Computed values

* CoCs2Cl5F in I4mm: r²SCAN (remark: doubtful: the reference from which the result counts may be unsound) Cs2CoF6–Cs2CoCl6 mixing energy (Fm-3m endmembers as reference) 6.072 meV atom⁻¹
* PbThK2SeS3 in Pm: GGA-PBEsol calculated VBM–CBM gap 1.7 eV
* intermetallic ZrNbWPd in Immm, +2% uniaxial strain along [010]: r²SCAN calculated VBM–CBM gap 0.0 eV
* barium zirconium tin oxide (Ba2ZrSnO6) in Fm-3m: RPA@r2SCAN ΔHf -3.1 eV/atom
* ordered Mg0.2Cd0.8S0.2Se0.8 in R3m, on the lattice of MgZn4SSe4: PET-OMAD-S (machine-learned potential) lowest optical phonon frequency at Γ (imaginary shown as negative) -35.63 1/cm
* sodium silver sulfide (NaAgS) in P4/nmm: GGA-PBEsol (remark: doubtful: the gap is so narrow that the bands may be inverted) CBM effective mass 0.08 m0
* intermetallic ZrTiAu in Imma: PET-OMAD-S (machine-learned potential) (remark: without LO-TO splitting) highest-frequency Γ mode without LO–TO splitting 295 1/cm
* ordered AlP0.5As0.25Sb0.25 in Amm2, +1.5% biaxial strain in the (001) plane, other dimensions held: N12 ΔE vs. the undeformed cell 5.352 meV atom⁻¹, average in-plane normal stress (+ tensile, − compressive) 2.445 GPa
* intermetallic CdRh2In in Fm-3m: HSEsol calculated VBM–CBM gap 0.0 eV
* VRbOBr3Cl in P1: PET-OMat-S (machine-learned potential) (remark: doubtful: it relaxed to a cell whose proportions differ from the given one's by over 8%) isotropic shear modulus μ (Hill approximation) 2.93 GPa, Hill-averaged Young's modulus 7.37 GPa, frequency of the highest optical mode at Γ in the computed cell 1002 1/cm, RbVOBr4–RbVOCl4 mixing energy (C2 endmembers as reference) -0.336 meV atom⁻¹, Hill-averaged Poisson ratio 0.257, vL (polycrystal) 1.714 km s⁻¹
* intermetallic Ir2Hg5 in C2/m, on the lattice of Ir2Ag5: GGA-PBEsol electronic DOS in a window of about ±0.2 eV centered on the Fermi energy 0.552 states/eV per atom
* Hf2N2AtBr in C2/c: HSE06+D3(BJ) CBM effective mass 0.45 m0